Calculated properties

1. the reaction Ru(dmpd)2* → Ru(CH3C(CH)CHC(CH2)CH3)(dmpd)* + H* on Ru(0001), dmpd: 2,4-dimethylpentadienyl: harmonic transition-state theory on rev-vdW-DF2 (remark: this method missed its lab check on barriers) log10 of the forward rate coefficient in s⁻¹ at 200 °C 12.1, log10 of the forward rate coefficient in s⁻¹ at 300 °C 12.3, log10 of the forward rate coefficient in s⁻¹ at 400 °C 12.5, log10 of the site-normalized backward rate constant in s⁻¹ at unit coverages, 300 °C -15.1